DFT results

Q: What does r2SCAN meta-GGA give for RuSbS (space group P21/c)?
A: The average Ru-site bond length (3 nearest neighbors) is 2.357 Å.